AlCr2B (space group P63/mmc), +1.6% uniaxial strain along [11-20]
functional: LDA
volume: 10.9 Å³/atom

Ga3Zn3SbAs2S3 (space group Cm)
functional: HSE06
remark: doubtful: it includes the strain energy of another functional's geometry
mixing energy relative to ZnGaAsS and ZnGaSbS in the R3m structure: 3.235 meV atom⁻¹

InZn3YO6 (space group R3m)
functional: PBE0
calculated bandgap energy: 3.13 eV

Sr2P2O2S3 (space group C2/m)
functional: TASK
calculated smallest direct gap: 1.647 eV

Ni5V (space group C2/m), +1.5% uniaxial strain along [001], other dimensions held
functional: r²SCAN
lowest zone-center optical phonon frequency (negative if imaginary): 177.4 cm-1

MoP (space group P-6m2), -1% biaxial strain in the (11-20) plane
functional: PBEsol
DOS within ~0.2 eV of EF: 0.389 states/eV per atom
average Fermi velocity: 6.240 10⁵ m/s
polarization-averaged intraband plasma energy: 5.589 eV
product of resistivity and electron mean free path, averaged over directions: 10.89 10⁻¹⁶ Ω m²
strain-induced change in total energy: 4.264 meV atom⁻¹
half-trace of the in-plane stress tensor (compression negative): -4.890 GPa

Rh3La2Ge (space group R-3m)
functional: PET-OMat-S (machine-learned potential)
incompressibility: 113 GPa

ordered KAuI0.5Cl1.5 (space group Cm)
functional: HSE06
mh* (harmonic average over directions): 2.583 mₑ

B2PSb (space group R3m)
functional: HSE06
calculated smallest direct gap: 2.256 eV

PbNa2Se2O8 (space group R-3m)
functional: MACE-MPA-0 (machine-learned potential)
volume: 14.6 Å³/atom

Nb2ScYO8 (space group I-4)
functional: r²SCAN
remark: doubtful
mh* (harmonic average over directions): 1.996 mₑ

AlGa3La (space group I4mm)
functional: PBEsol
volume: 20.2 Å³/atom

BaSiSe3 (space group C2/m)
functional: HSE06
calculated bandgap energy: 3.14 eV

Tl2YLaS4 (space group P2/m)
functional: MS1
me*: 1.27 mₑ

RhPdYMg (space group F-43m)
functional: LDA
remark: doubtful: the average over energy may be far from the value at the Fermi level itself, and can even change the other way
DOS within ~0.2 eV of EF: 0.472 states/eV per atom

Ga2PdAgTi2 (space group P-6m2), at 12 GPa
functional: r2SCAN+SOC
DOS within ~0.2 eV of EF: 0.653 states/eV per atom